DFT results

Formula  Symmetry  experimental value  Theory  Result
FeUI6  C2/m  -  r²SCAN+U+rVV10  electron mass 2° off the c-axis 11 m0
monoclinic CrTl2K2Cl6  C2/m  -  r²SCAN+U+rVV10  effective mass of electrons in the [101] direction 1.1 m0; conduction-band effective mass along b 2.4 m0; effective mass of electrons in the [10−1] direction 7.1 m0
orthorhombic Ag2S (silver sulphide)  Ama2  Ag2S (P21/c): electron mass = 0.2 m_e (300 K)  DFT-r2SCAN  conduction-band effective mass along b 0.43 m0; electron effective mass along the a axis 0.47 m0; effective electron mass in the c direction 0.47 m0
rhombohedral Ce3LaK4S8  R-3m  -  r²SCAN+rVV10  in-plane electron effective mass m*_ab 5.3 m0; effective electron mass in the c direction 2.7 m0
rhombohedral Ga2SrP2  R-3m  -  DFT-r2SCAN  in-plane electron effective mass m*_ab 0.26 m0; effective electron mass in the c direction 1.4 m0
orthorhombic PtK2TeSe  Imm2  -  r²SCAN+rVV10  electron effective mass along the a axis 0.28 m0; effective electron mass in the c direction 0.39 m0; conduction-band effective mass along b 15 m0
orthorhombic VCa2O4Br  Pbcm  -  DFT-r2SCAN  conduction-band effective mass along b 5.4 m0; effective electron mass in the c direction 18 m0; electron effective mass along the a axis 19 m0
Cs3SnPS7  P-1  -  r²SCAN+rVV10  electron effective mass along a direction 2° from [100] 1.2 m0; electron m* at 11° relative to [1−1−1] 2.3 m0; electron m* at 25° relative to [01−1] 4.1 m0
triclinic SnHf3Sr4O12  P-1  -  DFT-r2SCAN  effective electron mass along a direction 11° from [010] 0.44 m0; m_e* at 10° from the (100) plane normal 0.48 m0; electron mass 8° off the c-axis 0.53 m0
Sc3C2Br  P63/mmc  -  DFT-r2SCAN  in-plane electron effective mass m*_ab 0.45 m0; effective electron mass in the c direction 1.7 m0
tetragonal Al4Sr11BaO16F4  P422  -  DFT-r2SCAN  in-plane electron effective mass m*_ab 0.43 m0; effective electron mass in the c direction 0.42 m0
K3Ce2HoS6  C2/m  -  r²SCAN+rVV10  electron effective mass at 6° from the normal to the ab plane 0.95 m0; conduction-band effective mass along b 1.1 m0; electron effective mass along a direction 6° from [100] 1.1 m0
rhombohedral ordered TlI0.5Cl0.5  R3m  -  r²SCAN+rVV10  in-plane electron effective mass m*_ab 0.50 m0; effective electron mass in the c direction 0.66 m0
triclinic Bi3O10As2  P-1  -  DFT-r2SCAN  effective mass of electrons in the [011] direction 9.3 m0
RbBaPuO4  I4mm  -  DFT-r2SCAN  in-plane electron effective mass m*_ab 6.0 m0
monoclinic V2CrNa3S6  C2/m  -  DFT-r2SCAN  electron effective mass along the a axis 0.57 m0; conduction-band effective mass along b 1.8 m0